Computed values

DFT-PBE run on antiperovskite Co₃ZnC finished: length of lattice vector a = 3.733 angstrom, volumetric mass density = 8.114 g/cm^3, mean nearest-neighbor separation = 2.021 angstrom
DFT-PBE run on W₃MoO₁₂ (Pmmm, #47) finished: length of lattice vector a = 3.824 angstrom, lattice parameter b = 5.408 angstrom, c-axis lattice parameter = 10.81 angstrom, volumetric mass density = 6.232 g/cm^3, mean nearest-neighbor separation = 1.911 angstrom, shortest center-to-vertex distance in the O coordination polyhedron = 1.907 angstrom
DFT-PBEsol run on AlCu (P4/mmm, #123), under biaxial strain of +0.75% in the (001) plane finished: length of lattice vector a = 2.839 angstrom, c-axis lattice parameter = 3.253 angstrom, volumetric mass density = 5.733 g/cm^3, mean nearest-neighbor separation = 2.584 angstrom, shortest center-to-vertex distance in the Cu coordination polyhedron = 2.584 angstrom, maximum distance from Cu to its first-shell neighbors = 2.839 angstrom [expt.: unstrained AlCu (η, C2/m): density = 5.31 g/cm³]
DFT-PBEsol run on ζ-Nb₄C₃ finished: length of lattice vector a = 3.121 angstrom, c-axis lattice parameter = 30.41 angstrom, volumetric mass density = 7.914 g/cm^3, mean nearest-neighbor separation = 2.180 angstrom, shortest center-to-vertex distance in the Nb coordination polyhedron = 2.148 angstrom, maximum distance from Nb to its first-shell neighbors = 2.239 angstrom [expt.: a = 3.14, c = 30.1 Å (laitakarite type)]
DFT-r2SCAN run on Ti₃Ta₃Ru₄Cu₂ (P3̄m1, #164) finished: length of lattice vector a = 4.376 angstrom, c-axis lattice parameter = 10.80 angstrom, volumetric mass density = 11.29 g/cm^3, mean nearest-neighbor separation = 2.665 angstrom, shortest center-to-vertex distance in the Ti coordination polyhedron = 2.651 angstrom, maximum distance from Ti to its first-shell neighbors = 3.133 angstrom
PBE+D3(BJ) run on Cd₂Zr₂P₃Cl₃ (C2/m, #12) finished: length of lattice vector a = 17.80 angstrom, lattice parameter b = 3.749 angstrom, c-axis lattice parameter = 6.763 angstrom, volumetric mass density = 4.485 g/cm^3, mean nearest-neighbor separation = 2.576 angstrom, conventional-cell β = 95.78 °
DFT-r2SCAN run on Pb2BiTaO6 (Amm2) finished: length of lattice vector a = 8.053 angstrom, lattice parameter b = 6.396 angstrom, c-axis lattice parameter = 6.548 angstrom, volumetric mass density = 8.865 g/cm^3, mean nearest-neighbor separation = 2.067 angstrom, shortest center-to-vertex distance in the Bi coordination polyhedron = 2.262 angstrom
DFT-PBEsol run on LiGaVS₄ (Imma, #74), under biaxial strain of +2% in the (100) plane finished: length of lattice vector a = 6.556 angstrom, lattice parameter b = 7.342 angstrom, c-axis lattice parameter = 10.62 angstrom, volumetric mass density = 3.324 g/cm^3, mean nearest-neighbor separation = 2.380 angstrom, shortest center-to-vertex distance in the S coordination polyhedron = 2.367 angstrom
DFT-PBE run on Ba₂ZrTiO₆ (Amm2, #38) finished: length of lattice vector a = 8.151 angstrom, lattice parameter b = 5.916 angstrom, c-axis lattice parameter = 5.961 angstrom, volumetric mass density = 5.890 g/cm^3, mean nearest-neighbor separation = 2.137 angstrom
DFT-PBEsol run on HfTiNbN3 (Imm2) finished: length of lattice vector a = 3.081 angstrom, lattice parameter b = 4.360 angstrom, c-axis lattice parameter = 9.330 angstrom, volumetric mass density = 9.575 g/cm^3, mean nearest-neighbor separation = 2.156 angstrom
DFT-PBE run on Ti3Pt (Pm-3n) finished: length of lattice vector a = 5.042 angstrom, volumetric mass density = 8.777 g/cm^3, mean nearest-neighbor separation = 2.595 angstrom [expt.: a = 5.033 Å (A15)]
DFT-PBE run on SrHfCu2Sb4 (P4mm) finished: length of lattice vector a = 4.298 angstrom, c-axis lattice parameter = 10.20 angstrom, volumetric mass density = 7.758 g/cm^3, mean nearest-neighbor separation = 2.888 angstrom, shortest center-to-vertex distance in the Cu coordination polyhedron = 2.640 angstrom, maximum distance from Cu to its first-shell neighbors = 2.678 angstrom
DFT-r2SCAN run on WMo₂N₃ (P6₃/mmc, #194), P = 2.5 GPa finished: length of lattice vector a = 2.843 angstrom, c-axis lattice parameter = 17.12 angstrom, volumetric mass density = 11.58 g/cm^3, mean nearest-neighbor separation = 2.167 angstrom, shortest center-to-vertex distance in the N coordination polyhedron = 2.166 angstrom, maximum distance from N to its first-shell neighbors = 2.190 angstrom
DFT-PBE run on Ti₂Pt₂SiGe (P4̄m2, #115), under biaxial strain of +1.6% in the (001) plane finished: length of lattice vector a = 4.267 angstrom, c-axis lattice parameter = 11.67 angstrom, volumetric mass density = 9.167 g/cm^3, mean nearest-neighbor separation = 2.574 angstrom, shortest center-to-vertex distance in the Pt coordination polyhedron = 2.553 angstrom, maximum distance from Pt to its first-shell neighbors = 2.615 angstrom
DFT-PBEsol run on K2Sr3La2O7 (Immm), -1.2% uniaxial strain along [100] finished: length of lattice vector a = 3.713 angstrom, lattice parameter b = 4.987 angstrom, c-axis lattice parameter = 27.22 angstrom, volumetric mass density = 4.815 g/cm^3, mean nearest-neighbor separation = 2.402 angstrom, shortest center-to-vertex distance in the O coordination polyhedron = 2.280 angstrom
DFT-PBE run on cobalt antimony sulfide (P2₁3, #198) finished: length of lattice vector a = 5.844 angstrom, volumetric mass density = 7.081 g/cm^3, mean nearest-neighbor separation = 2.395 angstrom, shortest center-to-vertex distance in the Sb coordination polyhedron = 2.525 angstrom, maximum distance from Sb to its first-shell neighbors = 2.541 angstrom [expt.: a = 5.844 Å (ullmannite type, 298 K, high-pressure modification), density = 7.08 g/cm³ (ullmannite type, 298 K, high-pressure modification, X-ray density)]
DFT-PBE run on CdMn₂ZnTe₄ (R3m, #160), uniaxial [112̄0] strain of +0.8% finished: length of lattice vector a = 4.515 angstrom, c-axis lattice parameter = 43.99 angstrom, volumetric mass density = 5.091 g/cm^3, mean nearest-neighbor separation = 2.734 angstrom, shortest center-to-vertex distance in the Zn coordination polyhedron = 2.685 angstrom, maximum distance from Zn to its first-shell neighbors = 2.747 angstrom
DFT-PBE run on HfTiS₄ (P4̄m2, #115) finished: length of lattice vector a = 4.310 angstrom, c-axis lattice parameter = 6.300 angstrom, volumetric mass density = 5.032 g/cm^3, mean nearest-neighbor separation = 2.483 angstrom, shortest center-to-vertex distance in the Hf coordination polyhedron = 2.512 angstrom, maximum distance from Hf to its first-shell neighbors = 2.512 angstrom
DFT-PBEsol run on TiCo (P-6m2) finished: length of lattice vector a = 2.821 angstrom, c-axis lattice parameter = 3.756 angstrom, volumetric mass density = 6.851 g/cm^3, mean nearest-neighbor separation = 2.486 angstrom
PBE+D3(BJ) run on Sn₂S₃Se (Cm, #8), under biaxial strain of +0.75% in the (100) plane finished: length of lattice vector a = 13.32 angstrom, lattice parameter b = 3.744 angstrom, c-axis lattice parameter = 6.470 angstrom, volumetric mass density = 4.851 g/cm^3, mean nearest-neighbor separation = 2.613 angstrom, shortest center-to-vertex distance in the Se coordination polyhedron = 2.702 angstrom
DFT-PBEsol run on In₂Ga₂PAs₃ (Pm, #6) finished: length of lattice vector a = 5.797 angstrom, lattice parameter b = 4.103 angstrom, c-axis lattice parameter = 8.263 angstrom, volumetric mass density = 5.279 g/cm^3, mean nearest-neighbor separation = 2.460 angstrom, conventional-cell β = 90.09 °
DFT-PBE run on Fe₂VSi₂ (Pbcm, #57) finished: length of lattice vector a = 7.095 angstrom, lattice parameter b = 7.011 angstrom, c-axis lattice parameter = 4.793 angstrom
DFT-PBEsol run on SnGe (F-43m) finished: length of lattice vector a = 6.116 angstrom, volumetric mass density = 5.555 g/cm^3, mean nearest-neighbor separation = 2.648 angstrom
DFT-PBE run on CsCl-type cobalt aluminide finished: length of lattice vector a = 2.857 angstrom, volumetric mass density = 6.118 g/cm^3, mean nearest-neighbor separation = 2.474 angstrom, minimum Co–neighbor distance d_min = 2.474 angstrom [expt.: a = 2.854 Å (β), density = 6.07 g/cm³ (pycnometric)]